According to r²SCAN+rVV10, the band of the bend of CH bonded to two C and Mg (mixed with the C-C stretch of CH bonded to two C and Mg; the highest in wavenumber of 4 such; 2 modes per cell) at the reacting site after the step O-SiMe3* + MgCp2 → O-Mg(C5H5)* + Si(C5H5)Me3 (earlier: SiMe3(NMe2) binds at O-H and loses NMe2 as HNMe2) on OH-terminated α-cristobalite SiO2(101) with 4.9 single Si-OH groups per nm² (1.6 nm² per periodic cell) (remark: not checked against measurements; the product may have lower forms) has an infrared intensity I⊥ (per cell, field perpendicular to the surface plane) of 1.6 km/mol.
According to DD-PBE0 on HSE06 geometries, the Zn_Ga–V_Ga complex in hexagonal GaN (charge -1, spin 3/2, about C1 symmetry, nucleus: Ga with 4 N at 1.93 to 1.95 Å, 3.86 Å from the atom with the most spin) (remark: the isotropic part lacks core polarization) has a Fermi contact term for ⁶⁹Ga of -31.3 MHz and a Ga-69 dipolar hyperfine constant A_dip (A∥ = A_iso + 2A_dip) of -0.46 MHz.
According to TASK, extra H atom at an interstitial site near the amorphous Al2O3/amorphous SiO2 interface (d = 2.6 Å from interface 1 into a-Al2O3, bonding: 1 O (q = +1), 2 Al (q = -1)) (remark: one site in one model; a metastable level in HSE06; includes a wider rearrangement of the stack; the H stays a proton, with its electrons on the stack's own atoms; its depth differs with its charge; the same calculation in HSE06 missed its lab check) has a (0/-1) charge transition level above the VBM of amorphous Al2O3 of 1.03 eV.
According to hybrid DFT (HSE06), Cr on Si's site in Si2N2O (Cmc21) (charge 0, spin 1, about C1 symmetry, nucleus: Cr with 1 O at 1.73 Å and 3 N at 1.82 to 1.84 Å, part of the defect and with the most spin) (remark: transition-metal guests' couplings missed their lab check; the orbital term is left out, and may be large) has a smallest-magnitude principal value of the ⁵³Cr hyperfine tensor of 10.3 MHz, an intermediate-magnitude principal value of the ⁵³Cr hyperfine tensor of 18.5 MHz, a ⁵³Cr A-tensor principal component of largest magnitude of 34.2 MHz and a core-polarization contribution to the ⁵³Cr isotropic hyperfine constant of 52.4 MHz.
At the r²SCAN ΔSCF level, an In atom (neighbours O at 2.10, 2.13, 2.21, 2.24, 2.26 and 2.28 Å; nearest metal In at 3.12 Å) in amorphous InGaO_x (In/Ga = 3/1) (melt-quench model no. 5, without defects) (remark: not checked against measurements; a learned potential made the glass) shows an In 3d BE shift vs. mean In BE of the defect-free film of 0.06 eV.
According to HISS, F-decorated O vacancy near the interface of amorphous ZrO2 on amorphous Al2O3 (0.9 Å deep in a-Al2O3, measured from interface 1) (remark: one site in one model; includes a wider rearrangement of the stack; a lower structure may be missing; not checked against measurements) has a passivation energy with respect to molecular F2 for EF at midgap of amorphous ZrO2 (exothermic < 0) of -4.31 eV and a defect passivation energy using HF precursor, 1/2 H2 released, mid-gap Fermi level of amorphous ZrO2 (negative = energy released) of -1.27 eV.
According to HSE06 on r²SCAN geometries, an O atom (bonded to 3 In and 1 Zn; 3.93 Å from the defect) at interstitial H (charge -1; as a hydroxyl; nearest metals Zn at 2.5 Å, In at 2.5 Å, In at 2.7 Å, In at 2.8 Å and In at 3.0 Å) in amorphous InGaZnO_x (In/Ga/Zn molar ratio 4/1/1) (remark: such values missed their lab check; a learned potential made the glass; metals trap two of the electrons, and in HSE06 such forms are almost never as stable as charge +1; includes a lasting rearrangement of the glass) has a ¹⁷O NMR quadrupolar coupling parameter C_Q of 2.74 MHz.
At the LAK on r²SCAN geometries level, an H atom (neighbours In at 1.69 Å (which has 4 O); nearest O at 2.07 and 2.71 Å) at an O vacancy holding one H (charge -1; as H on metal; the missing O was bonded to 2 In and 2 Ga; nearest metals Ga at 1.6 Å, Ga at 1.7 Å, In at 2.5 Å, In at 2.9 Å and In at 3.5 Å) in amorphous InGaZnO_x (In/Ga/Zn molar ratio 3/2/1) (remark: such values missed their lab check, which had only other elements; a learned potential made the glass; metals trap two of the electrons, and in HSE06 such forms are almost never as stable as charge +1; includes a lasting rearrangement of the glass) shows a ²H quadrupole coupling constant C_Q of 0.072 MHz and an asymmetry parameter of the nuclear quadrupole interaction of 0.07.
According to ωB97M-V//r²SCAN+rVV10, N2 adsorbed on hydroxylated bixbyite In2O3(111), with 3.4 bridging OH per nm² (coverage 0.56 per nm², intact) (remark: not checked against measurements) has an energy of adsorption, negative when adsorption is favorable of -0.20 eV.
At the HSE06 (partly with r²SCAN force constants) + T-matrix and Boltzmann transport level, a Ni_C center in diamond (C) (charge state +2, free-carrier scattering neglected) (remark: the same calculation in r2SCAN missed its lab check on dopants that give free carriers; from a small supercell, whose images affect the defect strongly) shows a defect density required to reduce the lattice thermal conductivity by 10% at room temperature of 1.6e+18 cm⁻³ and a defect density required to reduce the lattice thermal conductivity by 50% at room temperature of 2.4e+19 cm⁻³.
At the DFT (r2SCAN) level, Li on Zr's site in ZrSi2 (Cmcm) (rich limits set by the pure elements or spontaneous vacancies, ignoring other compounds) (remark: not checked against measurements) shows a Li impurity formation energy in the Zr-rich limit, referenced to bulk Li of 2.05 eV and a Li impurity formation energy in the Si-rich limit, referenced to bulk Li of 0.47 eV.
At the DFT (r2SCAN) level, NaCl-type Al0.75Sc0.25N with 2.08% Zn and 2.08% Zr substitution on the cation sublattice (σ = 0, single SQS configuration, Al34Sc12ZrZnN48) (remark: the same calculation in r2SCAN+rVV10 missed its lab check) shows an E − Ewz of 210.6 meV per formula unit.
According to r²SCAN on HSE06 geometries, C on Si's site next to S on C's site in 4H-SiC (P63mc) (4H polytype, charge +1, spin 1/2, on the hexagonal site of C and the quasi-cubic site of Si, about Cs symmetry, nucleus: C with 4 Si at 1.87 to 1.90 Å, 4.34 Å from the atom with the most spin, mean of 2 alike) (remark: in a test radical the isotropic part was over 25% off the all-electron value) has a ¹³C isotropic hyperfine parameter a_iso of 16.4 MHz and a dipolar ¹³C hyperfine coupling constant T (A∥ = a_iso + 2T) of 1.34 MHz.
According to DFT (r2SCAN), cleavage along the (100) plane of CaO (Fm-3m) (cleavage across an interplanar gap of 2.40 Å, exposing Ca and O atoms on each side) has a rigid decohesion energy at an opening of 1.4 Å of 1.262 J/m², a rigid decohesion energy at an opening of 1.9 Å of 1.441 J/m², a rigid decohesion energy at an opening of 2.6 Å of 1.547 J/m², a rigid decohesion energy at an opening of 3.6 Å of 1.590 J/m² and an unrelaxed cleavage energy at full separation of 1.600 J/m².
At the HSE06 ΔSCF level, an O atom (bonded to 3 Al at 1.81 to 1.96 Å; 4.8 Å from the defect's centre; 4.0 Å into the amorphous Al2O3 from the interface at the C face (000-1) of 4H-SiC) at an O vacancy (charge 0; 1.8 Å into the amorphous Al2O3 from the interface at the C face (000-1) of 4H-SiC) in a stack of Al2O3 layer on the 4H-SiC(0001) surface (remark: atoms' shifts narrowly missed their lab check; one small model of the interface) shows an O 1s core-electron binding energy shift (ΔCEBE), zeroed at the interior average of the amorphous Al2O3 film without the defect of 0.01 eV.
At the DFT (r2SCAN) level, Ga diffusing by the vacancy mechanism in RhAl (Pm-3m) (Rh-site substitutional–vacancy pair, vacancy also on the Rh site) (remark: not checked against measurements) shows a vacancy–solute binding energy, positive for attraction of 0.21 eV.
According to r²SCAN-D4/SMD//B3LYP-D4 with no outer waters, the aqueous conversion of [Ta(C4H3O6)(OH)4]²⁻ (distorted octahedral, singlet, ligand bound by 1 alcohol O and 1 carboxyl O, protonated at alcohol O) to [TaO(C4H3O6)(OH)2]²⁻ (octahedral, singlet, ligand bound by 1 alcohol O and 2 carboxyl O, protonated at alcohol O) (balanced by liquid water; ligand, in any protonation state: L-tartrate) (remark: not checked against measurements) has a standard Gibbs energy change (ΔG°, 25 °C) of -3.6 kJ/mol.
According to HSE06 on r²SCAN geometries, an O atom (bonded to 1 In and 3 Zn; 3.43 Å from the defect) at an O vacancy (charge 0; the missing O was bonded to 1 In, 1 Ga and 2 Zn; nearest metals In at 1.6 Å, Ga at 1.9 Å, Zn at 2.1 Å, Zn at 2.1 Å and Zn at 3.5 Å) in amorphous InGaZnO_x (In/Ga/Zn molar ratio 1/3/6) (remark: such values missed their lab check; a learned potential made the glass) has a ¹⁷O NMR quadrupolar coupling parameter C_Q of 2.02 MHz.
According to DFT (r2SCAN), H_O in a-SnZnO (Sn:Zn = 1:2) (q = -1, H–Sn = 1.73 Å, H–Zn = 2.13 Å, nearest O at 2.55 Å from H) (remark: a learned potential made the glass; this method's wavenumbers just missed their lab check) has a frequency of the highest harmonic H mode of 1839 1/cm and a Bader atomic charge of H of -0.39 e.
At the PBEsol on HSE06 geometries level, Al on Hf's site next to Al on Hf's site in HfZrO4 (Pc) (polar orthorhombic phase, Hf and Zr in alternate (001) planes, charge -1, spin 1/2, about C1 symmetry, nucleus: Zr with 7 O at 2.03 to 2.33 Å, 2.22 Å from the atom with the most spin) (remark: this charge is never the stable one; the isotropic part lacks core polarization) shows an anisotropic component (A∥ − A_iso)/2 of the ⁹¹Zr hyperfine tensor of -0.60 MHz.
At the DFT (r2SCAN) level, PtCoO2 (R-3m) (delafossite structure, in shear on (0001) along [01-10], other stresses relaxed) shows a relative volume change at 38.5% shear strain of -1.9 % and a relative volume change at 42% shear strain of 0.2 %.
At the DFT (r2SCAN) level, the 96 O atoms in amorphous In-Zn oxide (In:Zn = 2:1) (defect-free, quenched sample 7) (remark: not checked against measurements; a learned potential made the glass) shows a width (standard deviation) of the distribution of initial-state 1s shifts over oxygen atoms of 0.30 eV, an initial-state min(EB) − ⟨EB⟩ for O 1s of -0.73 eV and a largest upward shift of the O 1s core-level binding energy from its site-averaged value (initial-state model) of 0.89 eV.
According to TASK on r²SCAN+rVV10 geometries, V-substituted 2H-WS2 (P63/mmc, 3.12% of W replaced, N_V = 5.7×10²⁰ cm⁻³) (bulk layered material, ordered neutral dopants, lattice constants fixed at pristine r2SCAN+rVV10 values, SOC neglected) (remark: the same calculation in HSE06 missed its lab check) has a computed band gap change of the undoped host at the same hole concentration in a jellium background of 0.004 eV, a m*_opt (undoped host + jellium, same hole concentration) of 0.740 m_e and an unscreened intraband plasma energy ħω_p of the undoped host cell charged with an equal number of holes in jellium of 1.03 eV.
At the HSE06 on r²SCAN+rVV10 geometries level, (C, O)-codoped wurtzite Al0.75Sc0.25N (4.17% and 4.17% of anion sites, respectively) (no applied stress, one quasirandom Al36Sc12C2N44O2 supercell, lowest-energy route found for polarity inversion of 48 f.u., path unconstrained) shows a computed band gap (at the transition state) of 3.7 eV.
At the PBEsol ΔSCF on r²SCAN+rVV10 geometries level, a Cl atom (bonded to Zr) of intact adsorbed ZrCl4 on pristine anatase TiO2(101) (surface coverage 0.86 nm⁻²) (remark: its lab check passed, but had no case like this) shows a Cl 2p3/2 core-level binding energy (CLBE, from the surface's pre-adsorption vacuum level, aligned to one measured peak) of 203.49 eV.
At the HSE06-D3(BJ)//r²SCAN+rVV10 level, the reaction CH3* + H* → CH4(g) (recombinative desorption) at two bonded surface atoms (Ga-CH3 and N-H) on clean GaN(10-10) apart from one Si atom occupying the nearest like top-layer site not bonded to the site (in-plane supercell area 1.32 nm²) (remark: not checked against measurements) shows a reaction energy ΔEr to the isolated products of 1.76 eV, an energy of reaction to the adsorbed products (desorption not included) of 1.45 eV and an energy of desorption of the gaseous product of 0.31 eV.
According to PBEsol on rescaled r²SCAN geometries, a free-standing (100) slab, 0.46 nm thick, of Nb3Al (Pm-3n) (3-layer slab, Al/Nb-terminated on both sides, transport along the lower-conductivity in-plane <100> direction at 300 K) (remark: not checked against measurements; functionals differ widely on its moments) has a width-normalized ballistic conductance of 4.63 G₀/nm, a specific ballistic conductance Gb/A of 0.795 ×10¹⁵ S/m², an area-normalized ballistic conductance relative to bulk of 0.822, a conductivity normalised by its bulk value at the same constant τ of 1.01 and a percentage of ballistic conductance carried by majority-spin electrons of 59 %.
According to r²SCAN molecular dynamics, the recoil ejection of O from the surface of initially bare TiN(100), then modified (added O: 8.4 per nm²) (kick along the outward normal to the O atom, which has 2 O-Ti bonds to the surface and is outermost, 0.71 nm² cell at 0 K) (remark: not checked against measurements) has a recoil energy at the ejection threshold of 10.5 eV and a threshold recoil energy / frozen-atom removal energy of 1.20.
At the ωB97M-V/SMD//B3LYP-D4 level, the second intermediate in the aqueous cleavage of the Si-Si bond of Si(OH)2-Si on an edge of a ten-atom cage cut from silicon and capped with H, as on a (100) face (a cluster model of silicon) by HF2⁻ with NH4⁺ (3 further explicit waters, etchant at 1 mol/L, its parts already together, associative path; at this point: with the bond broken and a new group on the center) shows an IAO charge on the central Si atom of 1.59 e, a q_IAO(leaving Si) of -0.42 e and a Si-F WBO (newly formed bond) of 0.61.
At the LAK ΔSCF on r²SCAN geometries level, the O atom (of those within 4 Å) whose 1s level changes most at an O vacancy holding one H (charge -1; with two electrons trapped on metals) in amorphous InGaO_x (In/Ga = 2/1) (remark: not checked against measurements; a learned potential made the glass; without the cell's charged background, about 0.2 eV higher per unit of positive charge; most sites may ionize in a larger cell; some sites aren't minima in HSE06; some sites include a lasting rearrangement of the glass; most sites are probably less stable than at charge +1) shows a site-averaged O 1s CLS (23 sites, site BE minus mean O BE in the defect-free film) of -0.17 eV, a lowest O 1s core-level shift among 23 sites, relative to the mean O 1s binding energy of the defect-free film of -1.27 eV, an O 1s chemical shift with respect to the average O 1s binding energy in the defect-free film, highest of 23 sites of 0.54 eV, an O 1s core-level shift (CLS) from the mean O 1s binding energy of the defect-free film, averaged over the 7 sites with 2 In and 1 Ga nearest neighbours of -0.26 eV, an O 1s core-level shift (CLS) from the mean O 1s binding energy of the defect-free film, averaged over the 3 sites with 2 In and 2 Ga nearest neighbours of -0.03 eV and an O 1s core-level shift (CLS) from the mean O 1s binding energy of the defect-free film, averaged over the 5 sites with 3 In and 1 Ga nearest neighbours of -0.06 eV.
At the rev-vdW-DF2 level, dissociation of adsorbed C2H2 into 2 adsorbed CH on the Co/Si-terminated CoSi2(110) surface shows a dTS(C–C) of the breaking bond of 2.54 Å, an abs(ν_imag) at the TS, rigid slab of 290 1/cm, a net QTAIM charge on the adsorbate in the transition state of -2.77 e and a zero-point energy contribution to the forward activation barrier of -0.11 eV.
According to r²SCAN+rVV10, the etch step (*Ge)GeI3 → *GeI + GeI2(g) (GeI2 leaving; once the site has reacted with 2 HI) on Ge(100)-(2×1), with one H on each dimer atom (1.28 nm² cell) (remark: this method missed its lab check on barriers) has an Ea of 0.59 eV and a ΔE_overall (maximum of later-state minus earlier-state energy, incl. desorption) of 1.01 eV.